crystal; symmetry; case; method; remark; formation energy [eV per atom]
Bi2Sb4Se3Te6; C2/m; sheet, 1 layer; PBE+D3(BJ); -; -0.15
In1 Sb3 Te6; Cm; -; PET-OMat-S (machine-learned potential); doubtful: it includes the strain energy of another functional's geometry; -0.14
Bi6Sb2SeSTe10; P1; -; PBE+D3(BJ); -; -0.22
Al1 F12 Y3; Im-3m; -; DFT-PBEsol; -; -3.92